DFT results

When Na₂LiTaNb₂O₆ (space group #160) is calculated with r2SCAN, the bulk modulus is 166 GPa.